Calculated properties

rev-vdW-DF2 gives Bi$_{3}$InSe$_{6}$ (R-3m) (R-3m chemical order, 17% hetero-pairs) an electron band mass of 0.12 m_0.

optPBE-vdW predicts that K3AsP2 (C2/c) (-0.8% uniaxial strain along [100]) has an electron band mass of 1.66 m_0.

r2SCAN predicts that Sr$_{2}$Ti$_{3}$O$_{8}$ (C2/m) (remark: doubtful) has an electron band mass of 2.17 m_0.

vdW-DF2 gives NaAlSiO$_{4}$ (I-4) an electron band mass of 0.48 m_0.

PBEsol predicts that YGaN$_{2}$ (C2/m) (lattice parameters set to YInN$_{2}$ values) has an electron band mass of 0.13 m_0.

mTASK predicts that a sheet of ordered W$_{0.5}$Mo$_{0.5}$S$_{1.5}$Se$_{0.5}$ (in-plane uniaxial ε = +2%, ⊥ shortest lattice translation) has an electron band mass of 0.34 m_0.

LDA gives CdBr$_{3}$ (C2) an electron band mass of 0.68 m_0.

LDA predicts that ZnGeIn$_{2}$O$_{5}$ (P3m1) has an electron band mass of 0.22 m_0.